formula  symmetry  case  functional  average outward relaxation of the first-neighbor shell around the defect [Å]  maximum change in position of a host atom [Å]
CoCl2  C2/m  neutral Co vacancy, 36-atom cell  rVV10  0.105  0.180
layered LiTiO2  R-3m  neutral O vacancy, 28-atom cell  PBEsol  0.046  0.106
MgHfTa2O8  C2  neutral Mg-on-Ta antisite (site 1 of 2), 24-atom cell  PBE  0.159  0.198
H₅As₃O₁₀  P1̄  neutral oxygen vacancy (site 2 of 5), calculated in a cell of 36 atoms  r2SCAN+D3(BJ)  -0.951  0.969
ordered Ge₀.₅Si₀.₅O₂  Cmmm  neutral germanium vacancy, calculated in a cell of 24 atoms  PBEsol  0.067  0.126
ordered W₀.₇₅Mo₀.₂₅Se₂  Imm2  neutral selenium vacancy (site 2 of 4), calculated in a cell of 24 atoms  rVV10  -0.089  0.107
Bi4Sb2Te5Se  P3m1  neutral Sb-on-Bi antisite (site 3 of 4), 36-atom cell  PBE+D3(BJ)  -0.048  0.072
Al₃B₅N₈  Cm  neutral boron vacancy (site 4 of 5), calculated in a cell of 32 atoms  r²SCAN  0.219  0.247
ordered W₀.₅Mo₀.₅N  P3m1  neutral tungsten vacancy (site 1 of 2), calculated in a cell of 32 atoms  PBE  0.033  0.205
InGa₅P₆  P3m1  neutral phosphorus vacancy (site 1 of 6), calculated in a cell of 36 atoms  PBE  -0.172  0.262
InAlAsSb  R3m  neutral arsenic on the indium site, biaxially strained by -1.2% in the (0001) plane (ordered-cell indices), supercell of 28 atoms  PBE  -0.017  0.029
InGa₅As₂Sb₄  P3m1  neutral gallium vacancy (site 4 of 5), calculated in a cell of 36 atoms  r²SCAN  -0.279  0.376
RhAl3  Pm-3m  neutral Al-on-Rh antisite, 32-atom cell  PBEsol  0.021  0.026
WMoSTe₃  P3m1  neutral tellurium vacancy (site 3 of 3), calculated in a cell of 24 atoms  rVV10  0.025  0.113
kyanite (Al2SiO5)  P-1  neutral Al vacancy (site 3 of 4), 32-atom cell  PBE  0.164  0.212
InSi2VO8  I-4m2  neutral V-on-Si antisite (site 1 of 2), 36-atom cell  PBE  0.057  0.084